Calculated properties

crystal & space group & method & remark & ω$_{max}$(Γ) [1/cm] \\
\hline
rhombohedral Pt$_4$Au$_3$ & R3, no. 146 & EAM (force field) & without LO-TO splitting & 136 \\
tetragonal NiCo$_6$Ag & P4/mmm, no. 123 & DFT-PBEsol & without LO-TO splitting & 276 \\